1. Ti3VSi2Ge2 in Pmmm, -1.6% biaxial strain in the (001) plane: r²SCAN V/N 14.6 Å³/atom
2. mu-phase Ta7Fe6, -0.8% biaxial strain in the (0001) plane: GGA-PBEsol V/N 14.0 Å³/atom